Calculated properties

In-Zn-O in the amorphous phase (In:Zn at. ratio 2:1), O atom (of those within 4 Å) whose 1s level changes most at an O vacancy (charge 0) / HSE06 on r2SCAN geometries (remark: such values missed their lab check; a learned potential made the glass; some sites may ionize in a larger cell) / absolute value of C_Q(¹⁷O), averaged over 5 sites: 3.93 MHz / smallest magnitude of C_Q = e²qQ/h for ¹⁷O among 5 sites: 1.66 MHz / ¹⁷O C_Q magnitude (max of 5 sites): 5.98 MHz / site-to-site variation in the absolute ¹⁷O quadrupole coupling constant C_Q (1σ, 5 sites): 1.85 MHz
a-In–Ga–Zn–O with cation ratio In:Ga:Zn = 1:3:2, O atom (of those within 4 Å) whose 1s level changes most at interstitial H (charge -1) / HSE06 on r2SCAN geometries (remark: such values missed their lab check; a learned potential made the glass; some sites aren't minima in HSE06; some sites include a lasting rearrangement of the glass; most sites probably have a lower form) / size of the quadrupole coupling C_Q of ¹⁷O (mean over the 3 sites where it's bonded to 1 In, 1 Ga and 2 Zn): 3.03 MHz
Ga-Zn-O in the amorphous phase (Ga:Zn at. ratio 5:1), hydroxyl's O at interstitial H (charge -1; with two electrons trapped on metals) / HSE06 on r2SCAN geometries (remark: such values missed their lab check; a learned potential made the glass; some sites may ionize in a larger cell; some sites include a lasting rearrangement of the glass; most sites are probably less stable than at charge +1) / absolute value of C_Q(¹⁷O), averaged over 8 sites: 7.12 MHz / smallest magnitude of C_Q = e²qQ/h for ¹⁷O among 8 sites: 6.30 MHz / ¹⁷O C_Q magnitude (max of 8 sites): 8.01 MHz / site-to-site variation in the absolute ¹⁷O quadrupole coupling constant C_Q (1σ, 8 sites): 0.62 MHz / size of the quadrupole coupling C_Q of ¹⁷O (mean over the 4 sites where it's bonded to 2 Ga): 6.99 MHz / mean abs(C_Q) of ¹⁷O bonded to 1 Ga and 1 Zn (3 sites): 7.38 MHz
In-Ga-O in the amorphous phase (In:Ga at. ratio 3:1), hydroxyl's O at interstitial H (charge +1) / HSE06 on r2SCAN geometries (remark: such values missed their lab check; a learned potential made the glass; some sites aren't minima in HSE06; some sites include a lasting rearrangement of the glass) / absolute value of C_Q(¹⁷O), averaged over 16 sites: 5.23 MHz / smallest magnitude of C_Q = e²qQ/h for ¹⁷O among 16 sites: 3.69 MHz / ¹⁷O C_Q magnitude (max of 16 sites): 6.86 MHz / site-to-site variation in the absolute ¹⁷O quadrupole coupling constant C_Q (1σ, 16 sites): 1.05 MHz / mean abs(C_Q) of ¹⁷O bonded to 2 In and 1 Ga (4 sites): 4.78 MHz / size of the quadrupole coupling C_Q of ¹⁷O (mean over the 9 sites where it's bonded to 3 In): 4.98 MHz